Simulation summary

formula; symmetry; method; Cd–As nearest-neighbor distance [Å]; Cs–As nearest-neighbor distance [Å]; Rb–As nearest-neighbor distance [Å]
CdRb2Cs2As2; R-3m; r²SCAN+rVV10; 2.48; 3.61; 3.63